Computed values

Formula	Functional	log10 of the forward rate coefficient in s⁻¹ at 200 °C	log10 of the forward rate coefficient in s⁻¹ at 300 °C	log10 of the forward rate coefficient in s⁻¹ at 400 °C	log10 of the reverse rate constant in s⁻¹ at 300 °C, per site at unit coverages
surface reaction CNH$_2$_ads → CNH_ads + H_ads on Al$_3$Sc(111), Al/Sc termination	harmonic transition-state theory on RPBE//rev-vdW-DF2	3.3	5.1	6.3	5.2